Calculated properties

DFT (r2SCAN) predicts that the CaY₂Cu (110) surface (P4/mmm, #123) (4.9 Å thin film) has a DOS within ~0.2 eV of EF of 0.834 states/eV per atom.